First-principles data

Formula; Space group; Method; Result
CaSc(BO3)2; R-3; r2SCAN; "Re(ε) at 633 nm 1.7; optical dielectric constant (imaginary part, 633 nm) 1.3"
α-WO3; P4/nmm; r2SCAN; valence-band separation Ev1 − Ev2 0.30 eV